Cu (copper) (Fm$\bar{3}$m, #225), (111) cleavage with Bi replacing Cu atoms at the fracture plane, 2.01 Bi per nm² or 1 per 9 primitive cells of the plane, neutral cell, cut between atomic planes 2.06 Å apart / RPBE on rescaled r2SCAN geometries (remark: the same calculation in r2SCAN missed its lab check) / change in the relaxed work of separation per Bi atom (its segregation energy from the crystal to the new surface, negative if it embrittles) -2.29 eV / relative change in the relaxed work of separation (from the pure crystal's) -31.4 %